Calculations on HgYb (space group Pm-3m, No. 221) with DFT (r2SCAN) yield an electrons per atom (filled shells, Yb 5d) of 2.2, a band centre from the Fermi level (filled shells, Yb 5d) of -2.67 eV, an electrons per atom (filled shells, Yb 4f) of 13.8, a band centre from the Fermi level (filled shells, Yb 4f) of -0.34 eV, an electrons per atom (filled shells, Hg 5d) of 9.8 and a band centre from the Fermi level (filled shells, Hg 5d) of -7.74 eV.
With r²SCAN+rVV10, we obtain for Li2CaRuCl8 (space group P-1) an electrons per atom (filled shells, Ru 4d) of 6.3, a band centre from the valence band top (filled shells, Ru 4d) of -3.25 eV, an electrons per atom (filled shells, Cl 3p) of 5.5 and a band centre from the valence band top (filled shells, Cl 3p) of -2.39 eV.